| crystal | system | functional | strain energy [meV atom⁻¹] | mean in-plane normal stress in the tension-positive convention [GPa] |
|---|---|---|---|---|
| CuAu-ordered copper indium disulfide | +1.5% biaxial strain in the (110) plane | PBEsol | 1.986 | 1.031 |